Formula, Space group, Case, Functional, Remark, Result, experiment
Zr4C3N, Pm-3m, -, BEEF-vdW, -, density of states within about 0.2 eV of the Fermi level 0.208 states/eV per atom, -
AgCuIn2, I4/mmm, -, r2SCAN-L, -, density of states within about 0.2 eV of the Fermi level 0.342 states/eV per atom; mean Fermi velocity 10.78 10⁵ m/s, -
Pt3In4, R-3m, -, DFT (PBEsol), -, density of states within about 0.2 eV of the Fermi level 0.371 states/eV per atom, -
B2 MnPd, Pm-3m, -, HSE06 hybrid DFT, not the ground state, density of states within about 0.2 eV of the Fermi level 0.391 states/eV per atom; spin polarisation near the Fermi level -27.88 %; largest spin moment on one atom 4.497 μB, "MnPd (CuAuI type, P4/mmm): ordered moment = 4.4 μB (for Mn, 298 K, neutron diffraction)"
Y5SbP4, Immm, -, HSE06 hybrid DFT, -, density of states within about 0.2 eV of the Fermi level 0.076 states/eV per atom, -
MgHfPt2, Fm-3m, -, DFT-LDA, -, density of states within about 0.2 eV of the Fermi level 0.464 states/eV per atom; mean Fermi velocity 7.898 10⁵ m/s, -
YTiNbIr2, I-4m2, -, MS-B86bl, -, density of states within about 0.2 eV of the Fermi level 0.669 states/eV per atom, -
Cu2In, Fd-3m, -, HSE06 hybrid DFT, -, density of states within about 0.2 eV of the Fermi level 0.170 states/eV per atom, -
Ti2WIn, P4/mmm, uniaxially strained by +2% along [110], r2SCAN meta-GGA, -, "density of states within about 0.2 eV of the Fermi level 0.587 states/eV per atom; mean Fermi velocity 3.575 10⁵ m/s; energy relative to the unstrained cell 4.414 meV/atom; uniaxial stress, positive in tension 4.054 GPa", -
Hf2N, I41/amd, -, r2SCAN meta-GGA, -, density of states within about 0.2 eV of the Fermi level 0.409 states/eV per atom, -
BaSrPdAg, Amm2, "(001) biaxial strain, ε = +2%", HSE06 hybrid DFT, -, "density of states within about 0.2 eV of the Fermi level 0.455 states/eV per atom; mean Fermi velocity 5.410 10⁵ m/s; energy relative to the unstrained cell 3.756 meV/atom; mean in-plane stress, positive in tension 0.902 GPa", -
AuPdIn2, Pm, -, HSEsol, -, density of states within about 0.2 eV of the Fermi level 0.294 states/eV per atom, -
LaYMn2Co2P4, C222, -, SCAN, -, density of states within about 0.2 eV of the Fermi level 0.505 states/eV per atom, -
La4Hg3Ga, R-3m, -, r2SCAN+SOC, -, density of states within about 0.2 eV of the Fermi level 1.293 states/eV per atom, -
BaPtSn3, I4mm, -, r2SCAN meta-GGA, -, density of states within about 0.2 eV of the Fermi level 0.322 states/eV per atom, -
CaRuSn, P4/nmm, -, PBEsol+SOC, -, density of states within about 0.2 eV of the Fermi level 0.399 states/eV per atom, -
Sc2Co4BCSi2, Amm2, -, r2SCAN meta-GGA, -, density of states within about 0.2 eV of the Fermi level 0.378 states/eV per atom, -
LuTe, P-6m2, using the ZrTe cell parameters, DFT (PBEsol), -, density of states within about 0.2 eV of the Fermi level 0.913 states/eV per atom; mean Fermi velocity 3.966 10⁵ m/s, -
Cu2InMnSe4, I-42m, -, HSE12, -, density of states within about 0.2 eV of the Fermi level 0.297 states/eV per atom; spin polarisation near the Fermi level 99.69 %; largest spin moment on one atom 4.488 μB, -
VRh2Cu, Ama2, using the VRh2Pt cell parameters, DFT (PBEsol), -, density of states within about 0.2 eV of the Fermi level 0.604 states/eV per atom, -
Al2Ru, P4/mmm, -, r2SCAN-L, -, density of states within about 0.2 eV of the Fermi level 0.193 states/eV per atom, -
Nb2GaAl3, R-3m, at 9 GPa, DFT (PBEsol), -, density of states within about 0.2 eV of the Fermi level 0.535 states/eV per atom, -
cubic perovskite BaOsO3, -, under 12 GPa pressure, DFT (PBEsol), -, density of states within about 0.2 eV of the Fermi level 0.771 states/eV per atom, -
VW, Fd-3m, "(111) biaxial strain, ε = +1.5%", LDA (VWN), -, density of states within about 0.2 eV of the Fermi level 0.878 states/eV per atom; mean Fermi velocity 5.232 10⁵ m/s, -